DFT results

| Compound | Symmetry | System | experimental value | Functional | Result |
|---|---|---|---|---|---|
| tetragonal PbCdMo4B4 | I-42m | - | - | r2SCAN | mass density 9.27 g/cm³; signed distance to the hull of all other phases (positive above) 103 meV per atom; atomization energy per atom 5.43 eV/atom; total DOS at the Fermi energy 0.38 per eV per atom |
| BiSb(PO4)2 | Pm | - | - | r2SCAN+rVV10 | mass density 5.43 g/cm³; atomization energy per atom 5.03 eV/atom |
| Ga12Sn5SiO30 | Amm2 | - | - | r2SCANh | calculated energy gap 3.81 eV |
| KTl3Zn2B4O10 | P-1 | - | - | r2SCAN | degree of elongation of the equilibrium particle shape 1.96; flatness of the Wulff construction 4.46; percentage of total facet area from the dominant form in the equilibrium morphology 75 %; ⟨γ⟩_Wulff 0.14 J m⁻²; formation energy ΔEf for a 5 nm crystallite -1.943 eV/atom |
| rhombohedral Sn2HgLi2F12 | R-3 | - | - | r2SCAN+rVV10 | bulk modulus B 56 GPa |
| orthorhombic GaKAs4 | Pnma | - | - | r2SCAN | shear modulus of elasticity 24 GPa; elastic modulus (E) 58 GPa |
| tetragonal SnCr2O6 | P4_2/mnm | - | - | r2SCAN | maximum atomic magnetic moment μ_max 1.80 Bohr magnetons; Js 0.50 T; absolute DOS spin polarization at EF 100 %; energy advantage of parallel spin alignment over the best alternative arrangement 36 meV per magnetic atom |
| rhombohedral IrScBi12Y2O24 | R-3 | - | - | r2SCAN | cell volume per atom 16.6 A^3/atom |
| ScTaW2C4 | Pnnm | - | - | r2SCAN | magnetic moment 0.00 μ_B/atom |
| rhombohedral IrCo3 | R-3m | - | - | r2SCAN | cell volume per atom 11.9 A^3/atom |
| (116)-oriented orthorhombic Zn4Ni5Ge2 surface | Immm | slab: large | - | RPBE | E_ads of COOH (RPBE) -0.59 eV; E_ads of HCOO (RPBE) -1.10 eV; difference in adsorption energies ΔΔE_ads(COOH − HCOO) at the RPBE level 0.51 eV |
| trigonal W2TaHfC4 | P-3m1 | - | - | r2SCAN | magnetic moment 0.00 μ_B/atom |
| 3C-SiC | F-43m | - | linear thermal expansion coefficient 4.5 10⁻⁶/K (β) | r2SCAN | orientationally averaged coefficient of linear thermal expansion αL at room temperature from fully quasiharmonic r²SCAN calculations 2.5 ppm/°C; percentage of the positive CTE contribution offset by negative-Grüneisen modes at room temperature (r2SCAN) 0.00 % |
| CaScGe | P4/nmm | - | - | r2SCAN | mean E_vac for a set of vacancies 1.67 eV |
| monoclinic Ni2Mg3CaH8 | C2/c | - | - | r2SCAN | shear modulus of elasticity 28 GPa; elastic modulus (E) 71 GPa |
| rhombohedral ordered In0.5Ga0.5O | R-3m | - | - | r2SCAN | cell volume per atom 12.6 A^3/atom |
| hexagonal ordered ZrGa0.5Al1.5 | P6_3/mmc | - | - | r2SCAN | shear modulus of elasticity 97 GPa; elastic modulus (E) 229 GPa |
| monoclinic V2S3 | P2_1/m | - | - | HSE06 | calculated energy gap 1.09 eV |
| cubic Bi5La3O12 | I2_13 | - | - | r2SCAN+U | magnetic moment 0.00 μ_B/atom |
| Li3SbSe4 | Pmn21 | - | - | r2SCAN+rVV10 | cell volume per atom 25.0 A^3/atom |
| orthorhombic SnAl2O4 | Ama2 | - | - | r2SCAN | magnetic moment 0.00 μ_B/atom |
| trigonal Al2Mg2Te2Se3 | P-3m1 | - | - | HSE06 | calculated energy gap 2.58 eV |
| Ba6Ti3Te2O18 | Cm | - | - | r2SCAN | E_form -2.79 eV/atom |
| monoclinic In2Mg3O6 | C2/m | - | - | HSE06 | calculated min. direct gap 4.24 eV |
| orthorhombic Ca3Sr2C3P2 | Pnma | - | - | r2SCAN | E_form -0.76 eV/atom |
| tetragonal Na7EuBe8SiO32As7 | I-4 | - | - | r2SCAN | bulk modulus B 67 GPa |
| (110)-oriented cubic Ac3S4 surface | I-43d | - | - | r2SCAN | surface energy 0.74 J m⁻² |
| triclinic Sn4Pt3PdS4 | P1 | - | - | r2SCAN+rVV10 | bulk modulus B 126 GPa |
| tetragonal Nb5Ge3 | P4mm | - | - | r2SCAN | shear modulus of elasticity 83 GPa; elastic modulus (E) 215 GPa |
| (110)-oriented orthorhombic Ta3Ru2HfO12 surface | Cmm2 | - | - | r2SCAN | surface energy 1.35 J m⁻² |
| Ta2CBi2 | R-3m | (0001) surface | - | r2SCAN+rVV10 | vacuum work function 3.94 eV |
| trigonal Ti2C | P-3m1 | compare: mixture | - | RPBE | volume calculated with the RPBE functional 13.66 A^3/atom; RPBE formation energy -0.584 eV/atom |